Calculated properties

Crystal & Symmetry & Case & Theory & Remark & Result \\
\hline
PdAu$_{6}$Cu intermetallic & #123 & neutral Au antisite on the Cu site (Au$_{Cu}$), supercell of 32 atoms & HSEsol & - & density of states within about 0.4 eV of the Fermi energy 0.245 states/eV per atom \\
LaScPtNiZn4 & Amm2 & - & HSE06 & - & density of states within about 0.4 eV of the Fermi energy 0.392 states/eV per atom; enthalpy of mixing ΔH$_{mix}$ from the Amm2 end members La$_{2}$PtNiZn$_{4}$ and Sc$_{2}$PtNiZn$_{4}$ 45.71 meV/atom \\
stannite Cu2ZnGeS4 & I-42m & Ca substituting for Cu, 1 in 10 & r²SCAN & - & lattice parameter a 5.320 Å; lattice constant c 10.85 Å; average distance from the dopant site to its 4 nearest neighbors 2.641 Å; volume change per atom 3.705 % \\
La$_{8}$P$_{3}$NTe$_{4}$ & #166 & neutral La self-interstitial (La$_{i}$), supercell of 32 atoms & r2SCAN+SOC & - & density of states within about 0.4 eV of the Fermi energy 0.397 states/eV per atom \\
La$_{2}$Rh$_{5}$B$_{4}$ (lanthanum rhodium boride) & #69 & - & MS-PBEl & - & density of states within about 0.4 eV of the Fermi energy 0.319 states/eV per atom \\
D03 Fe$_{3}$Ga & - & substitutional Sn impurity at the Fe site (Sn$_{Fe}$) (next to 4 Fe and 4 Ga), site fraction 1/24 & r²SCAN & - & spin polarization near the Fermi level -50.79 %; net spin magnetic moment per cell 58.64 μB; max. atomic spin moment m$_{s}$ 2.741 μB \\
Nb2CoIrPb2 & P-4m2 & - & PBEsol & - & G$_{H}$ 59.10 GPa; VRH Young's modulus 158.3 GPa; enthalpy of mixing ΔH$_{mix}$ from the F$\bar{4}$3m end members NbIrPb and NbCoPb 13.94 meV/atom; Poisson's ratio (Voigt–Reuss–Hill average) 0.340; aggregate compressional wave velocity V$_{P}$ 4.451 km/s; isotropic aggregate V$_{S}$ 2.193 km/s \\
ScHf$_{5}$C$_{6}$ (scandium hafnium carbide) & #12 & - & PBEsol & - & lowest Γ-point phonon frequency excluding acoustic modes (imaginary reported as negative) 142.0 cm⁻¹ \\
AgGa$_{6}$ intermetallic & #123 & substitutional Al impurity at the Ga site (Al$_{Ga}$) (12-fold site), site fraction 1/24 & HSE06 & - & substitution energy E$_{sub}$ -0.05 eV \\
Ba$_{2}$RuAlO$_{6}$ (barium ruthenium aluminum oxide) & #166 & neutral Ru antisite on the Al site (Ru$_{Al}$) (site 1 of 2), supercell of 40 atoms & PBEsol & not the ground state; doubtful: the moment doesn't fit the electron count, so bands are partly filled on this k-mesh & net spin magnetic moment per cell 8.5 μB; max. atomic spin moment m$_{s}$ 1.475 μB \\
MgZn$_{4}$Se$_{4}$Te(010) surface & #44 & t$_{film}$ = 8.2 Å & HSE12 & - & calculated minimum direct band gap 2.909 eV \\
HfTa$_{5}$Ir$_{10}$ intermetallic & #10 & - & SevenNet-0 (machine-learned potential) & - & mean atomic volume 15.9 A^3/atom \\